Simulation summary

| Crystal | Symmetry | Functional | Absorption of a small sphere in water (400 to 700 nm) [μm²/μm³] | Absorption of a small sphere in water (700 to 1350 nm) [μm²/μm³] |
|---|---|---|---|---|
| GaNd₃ | Pm3̄m | DFT (r2SCAN) | 16 | 4.0 |
| Hg₂Nd | P6/mmm | DFT (r2SCAN) | 16 | 5.9 |
| Sn₆Au₂Ir | Immm | DFT (r2SCAN) | 15 | 4.1 |
| Pt₄Tm₃ | R3̄ | DFT (r2SCAN) | 17 | 4.6 |
| AlCu₁₄Si | Amm2 | DFT (r2SCAN) | 21 | 2.6 |
| Bi₅Pt₂Sr₄ | P2/m | r2SCAN+rVV10 | 14 | 5.8 |
| SnIn₅ | C2/m | DFT (r2SCAN) | 5.1 | 1.9 |
| Au₁₀Pd₂Sr | Fmmm | DFT (r2SCAN) | 22 | 5.0 |